DFT results

HSE predicts that a vacancy of B in cubic BAs (space group F-43m) (in its lowest form at each charge) (remark: not checked against measurements) has an Ω_rel for q = -2 with EF at the valence-band maximum of -1.8 Å3, a relaxation volume for q = -2, EF at the CBM of 0.3 Å3, a lowest (most negative or least positive) strain derivative of the formation energy among defect orientations, (001) biaxial tension, charge state -2, Fermi level at the valence band maximum of 1 meV/%, a biaxial strain coefficient of the defect formation energy ((001) plane, tensile positive), highest value over all orientations, charge state -2, Fermi energy at the valence-band edge of 72 meV/%, a dE_f/dε for uniaxial stress ∥ [110] (ε > 0 in tension, q = -2, EF = E_VBM, min. over orientations) of -23 meV/% and a max ∂E_form/∂ε for [110] uniaxial stress, tension positive, maximum taken over orientations, charge state q = -2, εF = VBM of 93 meV/%. optB88-vdW//rev-vdW-DF2 predicts that the elementary step AlI₂* + * → AlI* + I* on Cu(111) (remark: this method puts whole depositions too far uphill) has a reaction energy with each species adsorbed separately of -0.10 eV. HSE gives B on Mg's site next to a vacancy of Mg in MgO (space group Fm-3m) (in its lowest form at each charge) (remark: not checked against measurements) an ε(0/-) − Ev of 0.65 eV, a pressure coefficient of ε(0/-1) − EV of 3 meV/GPa and a ∂(E_CBM − ε(0/-1))/∂P of 61 meV/GPa. r2SCAN+rVV10 gives the reaction B-N + H2O → B-OH + H-N of one molecule with one B-N bond in Si₂₈B₂₄N₅₄C₈H₁₀ model of amorphous SiBCN with 8 at.% hydrogen (at one 1.45 Å bond picked for a low transition state, with the attacked B bonded to 3 N, and the leaving N to 1 H and 2 B at angles of 104° and 118° to the bond, in the product) (remark: the glass is a bond-switching model; the attacked bond doesn't fully break) a separation between the B under attack and the departing N of 1.60 Å, a distance between the attacked B and the O of the molecule of 1.46 Å, a distance of the transferred hydrogen atom from the molecule's oxygen atom of 2.57 Å and a N(leaving)–H(transferred) distance of 1.03 Å. PBE0-D3(BJ) gives gaseous Ga(NMe2)2(OiPr) a Ga-N bond length (central atom to ligand) of 1.803 Å, a Ga-O bond length (central atom to ligand) of 1.783 Å, a central Ga atomic charge from intrinsic atomic orbitals of 1.03 e and a QTAIM charge on the central Ga of 1.73 e. r²SCAN gives interstitial Ru in monoclinic HfO2 (space group P21/c) (in its lowest form at each charge) (remark: the spin is unsure; the supercell may bias an open shell's anisotropy; not checked against measurements) a change in formation energy per unit tensile biaxial strain in the (001) plane for charge state +2 with the Fermi level at the valence band maximum of -167 meV/% and a strain coefficient of the formation energy for uniaxial stress along [100], tension positive, charge state q = +2, EF = VBM of -40 meV/%. optB86b-vdW on r2SCAN geometries gives vacancy-mediated Pt diffusion in Ti₂N (space group No. 136) (on Ti's site, paired with a vacancy of Ti) (remark: not checked against measurements; activation energies built on it missed their lab check) a migration energy in the (001) plane of 2.14 eV, an upper bound on the migration barrier for three-dimensional diffusion of 2.21 eV and a highest saddle-point energy for solute jumps, relative to the most stable solute–vacancy pair of 1.00 eV. ωB97M-V//PBE0-D3(BJ) predicts that the gas-phase reaction SiF4(NCMe) → SiF4 + MeCN (NCMe: acetonitrile) (remark: not checked against measurements; a ligand is only loosely held) has a bond dissociation enthalpy, ΔH_298 of 12.6 kJ mol⁻¹, a G(products) − G(reactants) at 298 K and 1 bar of -19 kJ mol⁻¹, a G(products) − G(reactants) at 500 K and 1 bar of -44 kJ mol⁻¹ and a G(products) − G(reactants) at 700 K and 1 bar of -69 kJ mol⁻¹. LAK on r2SCAN geometries predicts that an O atom (bonded to 1 In, 1 Ga and 1 Zn; 3.39 Å from the defect) at interstitial H (charge -1; as a hydroxyl; nearest metals Ga at 2.3 Å, Ga at 2.8 Å, In at 3.3 Å, In at 3.3 Å and In at 3.6 Å) in amorphous InGaZnO4 (cooled at 270 K/ps) (remark: such values missed their lab check; a learned potential made the glass; metals trap two of the electrons, and in HSE06 such forms are almost never as stable as charge +1) has a ¹⁷O NMR quadrupolar coupling parameter C_Q of 3.96 MHz. r²SCAN gives a substitutional Ga impurity in C (space group No. 227) (net spin 2 μB at charge +1 and 1 μB at charge 0) (remark: one charge would lose its carrier to a band; this method missed its lab check) an ε(+/0) − Ev of -0.08 eV and an Ec − ε(+/0) of 4.44 eV. r²SCAN gives the fcc Cu(111) / 7 atomic planes of N-terminated WC-type TaN(0001) / fcc Cu(111) junction (listed from the bottom up, matched at 4:3:4 surface cells, strained by up to 0.4%, each crystal's close-packed rows turned from the last one's by 30° then 30°, the two leads twinned) (remark: an idealized interface) an interlayer separation, lower copper to TaN of 1.65 Å, a shortest Cu–N interatomic distance at the lower Cu/TaN interface of 1.88 Å and a shortest Cu–Ta interatomic distance at the lower Cu/TaN interface of 2.91 Å. GGA-PBEsol gives Ru self-diffusion (bulk) (remark: the same calculation in r2SCAN missed its lab check) a migration barrier of the Ru vacancy of 2.45 eV and a migration barrier of the Ru self-interstitial of 0.00 eV. rev-vdW-DF2 predicts that H substituting for Se in free-standing monolayer InSe (remark: such values missed their lab check) has an ε(+/0) − Ev of 0.94 eV, an Ec − ε(+/0) of 0.53 eV, a vacuum-referenced (+1/0) charge transition level of -5.22 eV, an ε(0/-) − Ev of 1.25 eV, an Ec − ε(0/-) of 0.21 eV and a vacuum-referenced (0/-1) charge transition level of -4.91 eV. GGA-PBEsol predicts that a Cu interstitial defect in zinc-blende AlAs (charge +1) has a shortest Cu–As distance around Cu (×4) of 2.50 Å, a Cu–As bond-stretching stiffness for each of the 4 As atoms closest to Cu of 2.3 eV/Å², a shortest Cu–Al distance around Cu (×6) of 2.88 Å and a Cu–Al bond-stretching stiffness for each of the 6 Al atoms closest to Cu of 0.6 eV/Å². r2SCAN+rVV10 predicts that Pca21-phase ZrO₂ doped with 3.12% Al and 3.12% Ga (cation-site basis) and containing 1.56% compensating O vacancies (O-site basis) (stress-free, one quasi-random Zr30AlGaO63 cell, uniform polarization reversal with oxygen crossing the cation planes, through Pbcm) (remark: this method missed its lab check; real films switch at far lower fields) has a theoretical intrinsic coercivity from the steepest slope of the polarization-reversal path, forward of 14.9 MV/cm and an Ec,int from the path's maximum slope, backward direction of 12.2 MV/cm. r²SCAN predicts that single-layer In₂S₃ with an α-In₂Se₃-type structure (at -2% biaxial strain, relaxed from a polar start, fourfold metal below and sixfold above) (remark: not checked against measurements; another form is lower than the polar one) has a lattice constant a of 3.811 Å, a height difference h between the uppermost and lowermost atomic planes of 6.45 Å, a height of the middle anion above the metals' mean of 0.365 Å, an out-of-plane 2D polarization (positive upward) of -14.67 pC/m, an out-of-plane electrostatic potential difference Δφ, vacuum above minus below of -1.657 V and a mean in-plane 2D stress (positive if tensile) of -2.56 N/m. transition-state theory on rev-vdW-DF2//r2SCAN+rVV10 predicts that the reaction N-AlEt2* + H → N-AlEt* + C2H6 (ligand's removal by a hydrogen atom; following N-H* + AlEt3 → N-AlEt2* + C2H6; the grafted Al is bonded to one N and one NH2 of the surface) on NH₂- and H-covered AlN(10-10), each outermost Al bearing one NH₂ and each outermost N one H (0.93 nm² cell) (remark: not checked against measurements) has a log10 of the gas-surface reaction rate in s⁻¹ per free site at a reactant gas pressure of 1 Torr and 100 °C of 0.2, a log10 of the gas-surface reaction rate in s⁻¹ per free site at a reactant gas pressure of 1 Torr and 200 °C of 1.3, a log10 of the gas-surface reaction rate in s⁻¹ per free site at a reactant gas pressure of 1 Torr and 300 °C of 1.9, a log10 of the gas-surface reaction rate in s⁻¹ per free site at a reactant gas pressure of 1 Torr and 400 °C of 2.4, a log10(k/s⁻¹) from the adsorbed state at 100 °C of 5.0 and a log10(k/s⁻¹) from the adsorbed state at 200 °C of 6.6. r2SCAN+rVV10 gives single-layer SnTe with the SnS-type structure (at +2% biaxial strain, in a form with no polar shift, on the polar form's lattice) (remark: not checked against measurements) an energy relative to the polar phase of 47.11 meV per 4-atom cell. RPBE//r2SCAN+rVV10 gives the reaction B2H6(g) → BH3* + BH3(g) (dissociative adsorption; one BH3 stays on the Ge rest atom) at an adatom and the nearest rest atom (bare Ge and bare Ge) on clean (111) surface of germanium in its 2×2 adatom reconstruction (1.66 nm² cell) (remark: r2SCAN+rVV10 missed its lab check on barriers; the products lie above the transition state; the saddle covers only part of the step) a barrier height referenced to the adsorbed state of 0.34 eV, a transition-state energy relative to the separated reactants of 0.50 eV and an overall energy barrier including desorption (largest rise from any state to a later one) of 1.08 eV. DLPNO-CCSD(T)/CBS//B3LYP-D4 plus ωB97M-V/SMD solvation predicts that the aqueous cleavage of the Ge-H bond of GeF3-H by F⁻ (3 further explicit waters, etchant at 1 mol/L, an alternative to the lowest path found, associative path) (remark: this method missed its lab check; rough, as a constrained structure stands in for a saddle; ωB97M-V's barriers for Ge and SiGe are far above those from measured etch rates) has an overall free-energy barrier ΔG‡ (25 °C, largest climb from the reactants or any earlier minimum) of 104.7 kJ mol⁻¹. binary-encounter-Bethe (BEB) theory on Hartree-Fock orbitals with an ωB97M-V threshold predicts that gaseous Al(iBu)3 (name: triisobutylaluminium (TIBA)) (remark: not checked against measurements) has a total electron-impact ionization cross section at the peak of 35.5 Å² and a peak position of the electron-impact ionization cross section of 72 eV. DFT-LDA predicts that Zr-doped SrTiO₃ perovskite (1 Zr replacing Ti per 4 f.u.) ((001) film clamped to the lattice of SrMoO3, space group P1) (remark: not checked against measurements; for one orientation of the dopants) has an energy cost of straining the stress-free cell of 6.2 meV per formula unit, an avg. in-plane stress (tensile +, compressive −) of 1.8 GPa and a biaxial strain ε (ε > 0 for tension) of 0.28 %. ωB97M-V//ωB97X-D3(BJ) predicts that the gas-phase dissociation S(OH)(OEt)⁺ → S(OH) + OEt⁺ (rearranged) (remark: not checked against measurements) has a dissociation energy at 0 K of 0.75 eV. rev-vdW-DF2 predicts that CH3NCH adsorbed on Mo(111) has a d_min(C–Mo), adsorbate C to surface Mo of 2.13 Å, a d_min(N–Mo), adsorbate N to surface Mo of 2.25 Å, a longest C-H bond length in the adsorbate of 1.14 Å and a longest C-N bond length in the adsorbate of 1.48 Å.